First-principles data

According to HSE06 on r2SCAN geometries, heavily phosphorus-doped Si3Ge (P-4m2, doping concentration 7.5 × 10²⁰ cm⁻³, 2.08% of the Si sublattice) (ordered alloy, periodic array of neutral dopants, site beside 4 Si, at the undoped r2SCAN lattice, site symmetry -42m, no spin-orbit coupling) (remark: not checked against measurements; another form is close in energy, and other methods may prefer it) has a number of free electrons per dopant of 1.
At the HSE06 on r2SCAN geometries level, Si-doped InP (F-43m, 7.3×10²⁰ cm⁻³, 3.7% of In sites substituted) (periodic doping, neutral charge state, lattice vectors held at pristine r2SCAN+rVV10 values, SOC off) (remark: not checked against measurements) shows a number of free electrons per dopant of 1 and a calculated band gap of the undoped host of 1.401 eV.
According to HSE06 on r2SCAN geometries, InGaZnO4 (space group R3m) doped with 1.4×10²¹ cm⁻³ F on 2.78% of the O sites (crystal with Ga and Zn in separate layers, periodic array of neutral dopants, site beside 1 Ga and 3 Zn, at the undoped r2SCAN lattice, site symmetry m, no spin-orbit coupling) (remark: not checked against measurements; another form is close in energy, and other methods may prefer it) has a number of free electrons per dopant of 1.
According to LAK on r2SCAN geometries, 3C-SiC (F-43m) with As on 6.25% of the C sites (3.0×10²¹ cm⁻³) (periodic array of neutral dopants, at the undoped r2SCAN lattice, no spin-orbit coupling) (remark: not checked against measurements) has a number of free electrons per dopant of 1.
At the TASK on r2SCAN geometries level, P42/mnm SnO2 with [Ta_Sn] = 1.1×10²¹ cm⁻³ (4.17% of Sn sites) (periodic dopants in charge state q = 0, undoped lattice parameters from r2SCAN, w/o SOC) (remark: not checked against measurements) shows a number of free electrons per dopant of 1.
At the DFT-r2SCAN level, β-Ga2O3 (C2/m) with Nb on 2.5% of the Ga sites (9.5×10²⁰ cm⁻³) (periodic array of neutral dopants, site beside 6 O, at the undoped r2SCAN lattice, site symmetry m, no spin-orbit coupling) (remark: not checked against measurements; one dopant per cell can't show mixed charge states; dopant states pin the Fermi level, so the carrier count is an estimate) shows a number of free electrons per dopant of 0.55.
According to DFT-r2SCAN, heavily titanium-doped ZnO (P63mc, 6.25% of the zinc replaced, 2.6×10²¹ dopant atoms/cm³) (periodic dopants in charge state q = 0, undoped lattice parameters from r2SCAN, w/o SOC) (remark: not checked against measurements; one dopant per cell can't show mixed charge states) has a number of free electrons per dopant of 1.
At the TASK on r2SCAN geometries level, cubic SiC (3C, F-43m) with 3.7% of the silicon atoms replaced by antimony (1.8×10²¹ cm⁻³) (periodic dopants in charge state q = 0, undoped lattice parameters from r2SCAN, w/o SOC) (remark: not checked against measurements) shows a number of free electrons per dopant of 1.
According to LAK on r2SCAN geometries, ZnO (space group P6_3mc) doped with 5.9×10²⁰ cm⁻³ of Si replacing 1.39% of the Zn atoms (periodic dopants in charge state q = 0, undoped lattice parameters from r2SCAN, w/o SOC) (remark: not checked against measurements) has a number of free electrons per dopant of 2.
According to DFT-r2SCAN, InGaZnO4 (R3m) with Sn on 6.25% of the In sites (7.7×10²⁰ cm⁻³) (crystal with Ga and Zn in separate layers, periodic array of neutral dopants, at the undoped r2SCAN lattice, no spin-orbit coupling) (remark: not checked against measurements) has a number of free electrons per dopant of 1.
According to DFT-r2SCAN, R3m InGaZnO4 with Zr substituted for 4% of the Ga atoms (4.9×10²⁰ cm⁻³) (crystalline, separate Ga and Zn layers, periodic dopants (q = 0), undoped r2SCAN cell, w/o SOC) (remark: not checked against measurements) has a number of free electrons per dopant of 1.
According to HSE06 on r2SCAN geometries, InGaZnO4 (space group R3m) doped with 1.4×10²¹ cm⁻³ Hf on 11.1% of the Zn sites (crystalline, separate Ga and Zn layers, periodic dopants (q = 0), undoped r2SCAN cell, w/o SOC) (remark: not checked against measurements) has a number of free electrons per dopant of 2 and a calculated band gap of the undoped host of 2.995 eV.